Calculated properties

- Pd2RbCsF6 [Fm-3m, cubic]: r²SCAN+rVV10 calculated E_g 1.9 eV
- Ni9TiSi2 [P4/mmm, tetragonal]: r2SCAN density 8.16 g/cm³, energy above the lowest-energy combination of other phases 6 meV atom⁻¹, cohesive energy 5.10 eV atom⁻¹, density of states at the Fermi level 0.40 per eV per atom
- BiEuRb [P4/nmm, tetragonal]: r²SCAN+rVV10 calculated E_g 0.2 eV
- CrMg3S4 [Pm-3m, cubic]: r2SCAN highest magnetic moment on any atom 3.59 μ_B, J_s 0.34 T, absolute spin polarisation at the Fermi level 100 %, energy of the lowest non-ferromagnetic order relative to the ferromagnetic state 97 meV per magnetic atom